Simulation summary

At the LDA level, corundum-type In2O3 [R-3c] shows a theoretical VBM–CBM gap of 1.06 eV. As measured, it has an optical gap of 3.7 eV (corundum (α)).